First-principles data

CdCaGe in P4/nmm, at the lattice parameters of CaMgGe by SCAN → DOS within ~0.2 eV of EF 0.181 states/eV per atom
AgLaMgNa in F-43m by OFR2 → DOS within ~0.2 eV of EF 0.915 states/eV per atom, average vF 3.295 10⁵ m/s
GeHf3C3Sn in Pmm2 by rVV10 → DOS within ~0.2 eV of EF 0.459 states/eV per atom
Ta2WC2Si in I4mm by MS0 → DOS within ~0.2 eV of EF 0.401 states/eV per atom